We ran harmonic transition-state theory on optB88-vdW//rev-vdW-DF2 on the reaction SiN(CH3)2* → N(CH3)2* + Si* on Ni/Si-terminated NiSi(010) (axes b < a < c) (remark: the same calculation in rev-vdW-DF2 missed its lab check on barriers) and found that its decadic logarithm of the forward rate coefficient in s⁻¹ at 200 °C is 10.9, its decadic logarithm of the forward rate coefficient in s⁻¹ at 300 °C is 11.4, its decadic logarithm of the forward rate coefficient in s⁻¹ at 400 °C is 11.7 and its log10 of the reverse rate constant in s⁻¹ at 300 °C, per site at unit coverages is 12.0. We ran harmonic transition-state theory on r2SCAN+rVV10//rev-vdW-DF2 on the reaction WCl6* + H* → WCl5* + HCl* on Si-terminated tetragonal WSi2(112) precovered with 7.2 H per nm² (1.24 nm² cell) (remark: the same calculation in rev-vdW-DF2 missed its lab check on clean surfaces' barriers; the layer rearranges into a higher form than its reference, and a lower one may exist; a ligand has nearly left the adsorbed molecule; may be too fast, as any rise to the separated fragments isn't counted) and found that its log10 of the forward rate coefficient in s⁻¹ per surface site at 200 °C, for unit coverages of the reactants is -9.9, its log10 of the forward rate coefficient in s⁻¹ per surface site at 300 °C, for unit coverages of the reactants is -5.8 and its log10 of the forward rate coefficient in s⁻¹ per surface site at 400 °C, for unit coverages of the reactants is -2.9. We ran harmonic transition-state theory on r2SCAN+rVV10//rev-vdW-DF2 on the loss of one H atom from adsorbed CCHCHCHCCHCHC to the Pt(111) surface, leaving CCHCHCCCHCHC* and H* (remark: the same calculation in rev-vdW-DF2 missed its lab check on barriers) and found that its decadic logarithm of the forward rate coefficient in s⁻¹ at 200 °C is 5.7, its decadic logarithm of the forward rate coefficient in s⁻¹ at 300 °C is 7.0, its decadic logarithm of the forward rate coefficient in s⁻¹ at 400 °C is 8.0 and its log10 of the reverse rate constant in s⁻¹ at 300 °C, per site at unit coverages is 5.9. We ran harmonic transition-state theory on optB88-vdW//rev-vdW-DF2 on the reaction Hf(CH3O)(MeCp)2(NH3)* → Hf(CH3O)(MeCp)2* + NH3* on Hf/N-terminated HfN(100) (remark: the same calculation in rev-vdW-DF2 missed its lab check on barriers) and found that its decadic logarithm of the forward rate coefficient in s⁻¹ at 200 °C is 1.0, its decadic logarithm of the forward rate coefficient in s⁻¹ at 300 °C is 3.0, its decadic logarithm of the forward rate coefficient in s⁻¹ at 400 °C is 4.5 and its log10 of the reverse rate constant in s⁻¹ at 300 °C, per site at unit coverages is -2.7. We ran harmonic transition-state theory on optB88-vdW//rev-vdW-DF2 on the reaction Ti(N(CH3)2)3(Cp)* → Ti(cyclo[CCHCHCHCH])(N(CH3)2)3* + H* on Si-terminated C54-TiSi2(111) precovered with 17.6 Ti per nm² (1.82 nm² cell) (remark: the same calculation in rev-vdW-DF2 missed its lab check on clean surfaces' barriers; the program warned about an electronic state; an adsorbed state may be short-lived; may be too fast, as any rise to the separated fragments isn't counted) and found that its decadic logarithm of the forward rate coefficient in s⁻¹ at 200 °C is 12.8, its decadic logarithm of the forward rate coefficient in s⁻¹ at 300 °C is 12.9 and its decadic logarithm of the forward rate coefficient in s⁻¹ at 400 °C is 13.1. When the loss of one H atom from adsorbed CH3CHCH to the Rh(100) surface, leaving CH2CHCH* and H* is calculated with harmonic transition-state theory on r2SCAN+rVV10//rev-vdW-DF2 (remark: the same calculation in rev-vdW-DF2 missed its lab check on barriers), the decadic logarithm of the forward rate coefficient in s⁻¹ at 200 °C is 11.1, the decadic logarithm of the forward rate coefficient in s⁻¹ at 300 °C is 11.3, the decadic logarithm of the forward rate coefficient in s⁻¹ at 400 °C is 11.5 and the log10 of the reverse rate constant in s⁻¹ at 300 °C, per site at unit coverages is 6.5. We ran harmonic transition-state theory on rev-vdW-DF2 on the reaction AlCl3* → AlCl2* + Cl* on Al-terminated RuAl(100) precovered with 1.9 chd per nm² (1.61 nm² cell, chd: 1,3-cyclohexadiene) (remark: this method missed its lab check on clean surfaces' barriers; the saddle has no imaginary mode on a rigid slab; may be too fast, as any rise to the separated fragments isn't counted) and found that its decadic logarithm of the forward rate coefficient in s⁻¹ at 200 °C is 6.6, its decadic logarithm of the forward rate coefficient in s⁻¹ at 300 °C is 7.7, its decadic logarithm of the forward rate coefficient in s⁻¹ at 400 °C is 8.5 and its log10 γ (reaction probability per gas-phase collision with the surface, no blocking by the layer, 300 °C) is 0.0. We ran harmonic transition-state theory on optB88-vdW//rev-vdW-DF2 on the reaction MoF6* → MoF5* + F* on Mo(321) precovered with 10.8 F per nm² (1.11 nm² cell) (remark: the same calculation in rev-vdW-DF2 missed its lab check on clean surfaces' barriers; it may split as it lands; may be too fast, as any rise to the separated fragments isn't counted) and found that its decadic logarithm of the forward rate coefficient in s⁻¹ at 200 °C is 9.8, its decadic logarithm of the forward rate coefficient in s⁻¹ at 300 °C is 10.2 and its decadic logarithm of the forward rate coefficient in s⁻¹ at 400 °C is 10.5. We ran harmonic transition-state theory on optB88-vdW//rev-vdW-DF2 on CHC(a) → CH(a) + C(a), NiAl(100), Al termination (remark: the same calculation in rev-vdW-DF2 missed its lab check on barriers) and found that its decadic logarithm of the forward rate coefficient in s⁻¹ at 200 °C is -2.4, its decadic logarithm of the forward rate coefficient in s⁻¹ at 300 °C is 0.3, its decadic logarithm of the forward rate coefficient in s⁻¹ at 400 °C is 2.2 and its log10 of the reverse rate constant in s⁻¹ at 300 °C, per site at unit coverages is -7.1. We ran harmonic transition-state theory on r2SCAN+rVV10//rev-vdW-DF2 on SiH2I2* → SiH2I* + I* on Ru/Si-terminated CsCl-type RuSi(110) with 7.2 Cl/nm² preadsorbed (0.97 nm² cell) (remark: the same calculation in rev-vdW-DF2 missed its lab check on clean surfaces' barriers; the layer rearranges into a higher form than its reference, and a lower one may exist; an adsorbed state may be short-lived; the surface itself rearranges; only an estimate, as no saddle converged) and found that its decadic logarithm of the forward rate coefficient in s⁻¹ at 200 °C is 7.6, its decadic logarithm of the forward rate coefficient in s⁻¹ at 300 °C is 8.4 and its decadic logarithm of the forward rate coefficient in s⁻¹ at 400 °C is 8.9. We ran harmonic transition-state theory on rev-vdW-DF2 on the reaction CH4* → CH3* + H* on Sc/Si-terminated ScSi(010) (axes c < a < b) (remark: this method missed its lab check on barriers) and found that its decadic logarithm of the forward rate coefficient in s⁻¹ at 200 °C is 1.4, its decadic logarithm of the forward rate coefficient in s⁻¹ at 300 °C is 3.3, its decadic logarithm of the forward rate coefficient in s⁻¹ at 400 °C is 4.6, its log10 of the reverse rate constant in s⁻¹ at 300 °C, per site at unit coverages is 3.4 and its log10 of the fraction of gas-phase collisions with the surface that lead to reaction at 300 °C is -8.2. We ran harmonic transition-state theory on r2SCAN+rVV10//rev-vdW-DF2 on the surface reaction IrCl(CO)3_ads → IrCl(CO)2_ads + CO_ads on Ir(111) with a Cl precoverage of 6.8 × 10¹⁴ atoms/cm² (1.03 nm² cell) (remark: the same calculation in rev-vdW-DF2 missed its lab check on clean surfaces' barriers; the layer rearranges into a higher form than its reference, and a lower one may exist; may be too fast, as any rise to the separated fragments isn't counted) and found that its decadic logarithm of the forward rate coefficient in s⁻¹ at 200 °C is 7.5, its decadic logarithm of the forward rate coefficient in s⁻¹ at 300 °C is 8.4, its decadic logarithm of the forward rate coefficient in s⁻¹ at 400 °C is 9.0 and its log10 γ (reaction probability per gas-phase collision with the surface, no blocking by the layer, 300 °C) is 0.0.